Calculated properties

Task: estimate the rev-vdW-DF2 result for Bi substituting for Zr (next to 2 S and 4 Se) in HfZr3S3Se5 [Cm] (1 in 6) (remark: doubtful).
Answer: net spin magnetic moment per cell 0.194 μ_B and maximum local spin moment 0.022 μ_B

Task: estimate the r²SCAN result for tetragonal lanthanum silver antimonide (La₅Ag₂Sb) [I4/mcm, tetragonal].
Answer: a 8.601 Å and lattice constant c 13.48 Å